With DFT (r2SCAN), we obtain for CaMgO4 in P21/c, no. 14 (P-1 ordering, 67% unlike pairs) an energy relative to the P21/c order of -0.010 meV/atom.
Calculations on GeSe2Sn in Pmc21, no. 26 with rMS-RPBEl (remark: doubtful: it includes the strain energy of another functional's geometry) yield an energy relative to the P21/c order of 1.730 meV/atom.
With PET-OMat-S (machine-learned potential), we obtain for Hf2IrPdSi2 in Pmc21, no. 26 an energy relative to the P21/c order of 8.318 meV/atom.
With HISS, we obtain for FePdSe4 in P-1 (remark: doubtful: it includes the strain energy of another functional's geometry) an energy relative to the P21/c order of -10.42 meV/atom.